DFT results

formula  space group  case  functional  result
IrLa3O7  Cmcm, orthorhombic  -  N12  density of states within about 0.4 eV of the Fermi energy 0.357 states/eV per atom; spin polarization P close to the Fermi level -55.98 %; max. atomic spin moment ms 1.065 μ_B
Y4InSe3  I4/mmm  -  WC  density of states within about 0.4 eV of the Fermi energy 0.313 states/eV per atom
CuGeTi  P6_3mc, hexagonal  neutral antisite Cu on the Ge sublattice, 36-atom host supercell  HSE06  density of states within about 0.4 eV of the Fermi energy 0.305 states/eV per atom
Mg2Sc2Au2AgZn  P-4m2  neutral Sc vacancy, 32-atom cell  r2SCAN  density of states within about 0.4 eV of the Fermi energy 0.523 states/eV per atom
Ti2NbSi6  C222  neutral H interstitial, 36-atom cell  r²SCAN+SOC  density of states within about 0.4 eV of the Fermi energy 0.278 states/eV per atom
Mg7Zn  P3m1, trigonal  -  vdW-DF2  density of states within about 0.4 eV of the Fermi energy 0.371 states/eV per atom
CuPdTe4  P2/m, monoclinic  substitutional Se impurity at the Te site (next to 1 Cu and 2 Pd), on 1 of 32 sublattice sites  HSE06  density of states within about 0.4 eV of the Fermi energy 0.414 states/eV per atom
MoGa5  C2/c  -  PBEsol  density of states within about 0.4 eV of the Fermi energy 0.271 states/eV per atom
AsHf2Ni9  P4/mmm, tetragonal  -  PBEsol  density of states within about 0.4 eV of the Fermi energy 0.434 states/eV per atom
HfPt2Se8Sn  C2/m, monoclinic  neutral Se vacancy (site 2 of 4), 24-atom host supercell  r²SCAN+rVV10  density of states within about 0.4 eV of the Fermi energy 0.200 states/eV per atom
Au2Co13Ni12  Cm, monoclinic  short dopant–dopant distance  optPBE-vdW  density of states within about 0.4 eV of the Fermi energy 1.139 states/eV per atom; spin polarization P close to the Fermi level -66.11 %; total spin magnetic moment of the cell 28.18 μ_B; max. atomic spin moment ms 1.693 μ_B
GePd5  C2/m, monoclinic  -  r2SCAN  density of states within about 0.4 eV of the Fermi energy 0.642 states/eV per atom
tetragonal spinel CuO4Rh2  -  substitutional Cl impurity at the O site, on 1 of 16 sublattice sites  PBEsol  density of states within about 0.4 eV of the Fermi energy 0.828 states/eV per atom; total spin magnetic moment of the cell 0.001 μ_B; max. atomic spin moment ms 0.000 μ_B
In2Mg3Ni2  R-3m, rhombohedral  neutral In vacancy, 28-atom host supercell  PBEsol  density of states within about 0.4 eV of the Fermi energy 0.410 states/eV per atom
Ge7Sn5  P2, monoclinic  -  r2SCAN  density of states within about 0.4 eV of the Fermi energy 0.061 states/eV per atom
C2InPTa4  P-6m2, hexagonal  neutral antisite P on the C sublattice, 32-atom host supercell  WC  density of states within about 0.4 eV of the Fermi energy 0.380 states/eV per atom